PET-OMat-S (machine-learned potential) predicts that hexagonal AlB2As3 (P-6m2, hexagonal) (remark: doubtful: it includes the strain energy of another functional's geometry) has an enthalpy of formation of 0.27 eV/atom.